GaAlTeO6(100) surface (space group P-421m, #113), 4.6-Å-thick slab
functional: r2SCAN
surface energy: 1.29 J/m2